| compound | symmetry | method | remark | result |
|---|---|---|---|---|
| weberite-type Ag₂CrF₇Ni | Imma | r2SCAN+U | the magnetic order is undecided | max. atomic moment 2.39 μB; net magnetization 0.08 T; ferromagnetic stabilization energy relative to the lowest competing magnetic order -3 meV per magnetic atom |
| Fe₃Li₅Mn₂O₁₀ | P1̄ | r2SCAN+U | - | bulk modulus K 126 GPa |